MoSSe, freestanding sheet, two monolayers stacked with a 180° twist, sulfur over hollow sites / HSEsol / calculated minimum direct band gap 1.631 eV
ordered In$_{0.5}$Ga$_{0.5}$Te, freestanding sheet / HSE06@PBE / calculated minimum direct band gap 2.058 eV
GaSe, sheet / DFT-HSE06 / calculated minimum direct band gap 3.056 eV
SnS2, sheet, two layers, parallel, S over a deeper S / PBE+D3(BJ) / calculated minimum direct band gap 1.733 eV
tungsten(IV) selenide, freestanding sheet, 180°-twisted bilayer, Se-on-Se stacking / HSE06@PBE / calculated minimum direct band gap 2.289 eV
bismuth triselenide, freestanding sheet / DFT-HSE06 / calculated minimum direct band gap 1.801 eV
BiSbSeTe$_2$, freestanding sheet, 180°-twisted bilayer, Te-on-Te stacking / PBE+D3 / calculated minimum direct band gap 0.404 eV
indium(II) sulfide, freestanding sheet, two monolayers stacked with a 180° twist, sulfur over hollow sites / PBE+D3 / calculated minimum direct band gap 1.372 eV
Y$_2$Te$_2$Se, freestanding sheet, 180°-twisted bilayer, Te-on-Y stacking / DFT-HSE06 / calculated minimum direct band gap 1.983 eV
PtSeTe, sheet, two layers, parallel, Te over Se / HSEsol / calculated minimum direct band gap 0.912 eV
tungsten(IV) sulfide, freestanding sheet / DFT-HSE06 / calculated minimum direct band gap 2.393 eV
lead monoselenide, freestanding sheet, untwisted bilayer, Pb facing a hollow of the other layer / WC / calculated minimum direct band gap 0.433 eV
InGaSeTe, freestanding sheet, untwisted bilayer, Se facing a hollow of the other layer / PBE0@PBE / calculated minimum direct band gap 1.445 eV
Bi$_2$SeTe$_2$, freestanding sheet, 180°-twisted bilayer, Te-on-Se stacking / HSEsol / calculated minimum direct band gap 1.139 eV
InScSTe$_2$, freestanding sheet, bilayer, parallel stacking, S over In / HSEsol / calculated minimum direct band gap 1.527 eV
BiSbSe$_2$Te, freestanding sheet / PBE0@PBE / calculated minimum direct band gap 2.347 eV
WSeTe, freestanding sheet, two monolayers stacked with a 180° twist, selenium over hollow sites / DFT (LDA) / calculated minimum direct band gap 0.751 eV